First-principles data

r2SCAN meta-GGA run on amorphous InGaZnO4 (cooled at 3 K/ps), O atom (neighbours Ga at 1.94 Å (which has 5 O), In at 2.08 Å (5 O), In at 2.20 Å (6 O), In at 2.24 Å (6 O)), defect-free, quenched sample 4 (remark: not checked against measurements; a learned potential made the glass) finished: initial-state O 1s core-level binding energy shift relative to the O average in the defect-free film = 0.30 eV